DFT results

## ScTaB4 (Immm, #71)
DFT-r2SCAN results
elastic stiffness C44: 268 GPa
elastic stiffness C55: 268 GPa
elastic stiffness C66: 286 GPa

## Y8P4Se3S (R-3m)
DFT-r2SCAN results
ρλ along the worst axis: 26.1 ×10⁻¹⁶ Ω m²

## TiRhGa5 (P4/mmm, #123)
DFT-r2SCAN results
interband imaginary permittivity ε″ at 3 eV: 17
interband imaginary permittivity ε″ at 5 eV: 11

## aluminum nitride (F-43m, #216)
DFT-r2SCAN results
Bader partial charge averaged over Al sites: 2.48 e
Bader partial charge averaged over N sites: -2.48 e

## Zr6CN (P-31c, #163)
DFT-r2SCAN results
shear modulus μ: 58.7 GPa
tensile modulus: 153 GPa
ν: 0.31
density ρ: 6.36 g/cm³
bulk modulus (K): 132 GPa
universal elastic anisotropy index: 0.35

## BaCa2Ga2Al3 (P63/mmc)
DFT-r2SCAN results
DOS(E_F): 0.31 per eV per atom

## Ca4ZnIn (C2/c, #15)
DFT-r2SCAN results
optical dielectric constant (real part, 633 nm): -11
Im(ε) at 633 nm: 11

## Rh6Zn5Al (Cmmm, #65)
DFT-r2SCAN results
electric field gradient (EFG) V_zz at aluminum nuclei: 0.11 ×10²¹ V/m²
EFG asymmetry (Al): 0.31
Al NQCC (absolute value): 0.395 MHz
highest zero-field quadrupole resonance frequency of the Al nuclei: 0.116 MHz